DFT results

C14H12O2S2 (#2)
functional: r2SCAN+rVV10 shifted to the HSE06 gap
refractive index at 589 nm for light polarized at 8° to b: 1.79
RI at 589 nm (18° from the c axis): 1.90
refractive index for 589 nm light polarised at an angle of 39° to the a-axis: 2.04

Y5Mg3 (#123)
functional: r2SCAN
electron population outside the atomic regions per formula unit: 0.50

LuBi3O6 (#148)
functional: r2SCAN shifted to the HSE06 gap
refractive index at 589 nm (E ⊥ c): 2.39
refractive index n in the crystallographic c direction at λ = 589 nm: 2.30

Mg5IrAu2 (#55)
functional: r2SCAN
density of states at the Fermi level: 0.22 per eV per atom

Pb2ScPaS6 (#146)
functional: HSE06
calculated Eg: 2.40 eV

Y4IrAl12 (#229)
functional: r2SCAN
reflectance (λ = 450 nm): 58 %
reflectance (λ = 550 nm): 56 %
reflectance (λ = 633 nm): 55 %
reflectance (λ = 650 nm): 55 %

Ba3InBi3 (P63/m)
functional: r2SCAN+rVV10 shifted to the HSE06 gap
calculated absorption threshold measured from the band-gap energy: 0.40 eV
direct-transition absorption onset at α = 10 × 10⁴ cm⁻¹: 1.55 eV
α_dir(589 nm): 20 per μm
theoretical maximum power conversion efficiency of a 0.5 μm thick solar cell from direct absorption: 21.1 %

K3LiCe3S8 (R-3m)
functional: r2SCAN+rVV10
density-of-states mass of conduction electrons: 32 mₑ
effective DOS Nc (T = 300 K): 4.6e+21 cm⁻³
splitting between the lowest and second-lowest conduction bands: 0.00 eV
hole effective mass: 2.4 mₑ
density-of-states mass md* for holes: 4.9 mₑ
Nv at 300 K: 2.7e+20 cm⁻³

MgZrWO6 (#102)
functional: r2SCAN
energy offset between the first and second valence bands: 0.25 eV

Fr3AgF4 (Immm)
functional: r2SCAN
electron band mass: 0.48 mₑ

Ti3FeCo2 (#123)
functional: r2SCAN
enthalpy of formation: -0.35 eV per atom

MgMo2O5 (Cmcm)
functional: r2SCAN+U
max. atomic-sphere spin moment ms: 1.01 μB
energy of the lowest competing magnetic order relative to the lowest altermagnetic order: -31 meV per magnetic atom

Y2FeC4 (Ibam)
functional: r2SCAN
elastic stiffness C11: 313 GPa
elastic stiffness C12: 138 GPa
elastic stiffness C13: 50.7 GPa
elastic stiffness C22: 195 GPa
elastic stiffness C23: 68.7 GPa
elastic stiffness C33: 354 GPa

La3N2 (P-3m1)
functional: r2SCAN+rVV10
absorptive part of the interband relative permittivity at 3 eV: 4.3
absorptive part of the interband relative permittivity at 5 eV: 5.9

ZrAu4Ga2 (#166)
functional: r2SCAN
plasma frequency ωp: 5.08 eV
Fermi velocity vF (rms): 6.08 ×10⁵ m/s
ρ0 × λ: 12.4 ×10⁻¹⁶ Ω m²
smallest intraband plasma frequency: 4.35 eV
max. plasma freq.: 5.40 eV
ρλ product along the best axis: 11.1 ×10⁻¹⁶ Ω m²

Ca6PN2 (C2/m)
functional: r2SCAN
first-neighbor distance r(Ca–N): 2.35 Å
first-neighbor distance r(Ca–P): 2.85 Å

EuYAl6(BO3)8 (#5)
functional: r2SCAN
b-axis hole effective mass: 18 mₑ
effective mass of holes at 2° to the bc-plane normal: 26 mₑ

alpha-CdSO4 (Pmn21)
functional: r2SCAN
ratio of bulk modulus to shear modulus: 2.36
speed of longitudinal sound waves: 4.78 km s⁻¹
shear sound velocity: 2.49 km s⁻¹
mean sound speed: 2.78 km s⁻¹
Debye temperature θD: 360 K
theoretical minimum κL: 1.0 W/(m·K)

CaGeSe2 (#123)
functional: r2SCAN
size of the Ge NMR quadrupolar coupling CQ: 2.62 MHz
highest NQR transition frequency for Ge: 0.437 MHz

CaSb3 (#2)
functional: r2SCAN+rVV10
L* value: 79
CIELAB a*: 0.00
CIELAB b*: -2
chroma (C*ab): 2

Au4In3Sb3 (P3m1)
functional: r2SCAN
density of states at the Fermi level with spin-orbit coupling: 0.33 per eV per atom

Ba2BiV3O11 (#14)
functional: r2SCAN
electron effective mass along the b axis: 3.3 mₑ
me* along c: 4.7 mₑ
electron effective mass perpendicular to the bc plane: 34 mₑ

RbHgPaCl6 (#163)
functional: r2SCAN+rVV10
average partial charge on rubidium by Bader partitioning: 0.91 e
average partial charge on mercury by Bader partitioning: 0.07 e
average partial charge on protactinium by Bader partitioning: 2.65 e
average partial charge on chlorine by Bader partitioning: -0.60 e

MgCO3 (#62)
functional: r2SCAN
density-of-states mass of conduction electrons: 3.3 mₑ
effective DOS Nc (T = 300 K): 1.5e+20 cm⁻³
splitting between the lowest and second-lowest conduction bands: 0.00 eV
hole effective mass: 5.2 mₑ
density-of-states mass md* for holes: 9.6 mₑ
Nv at 300 K: 7.5e+20 cm⁻³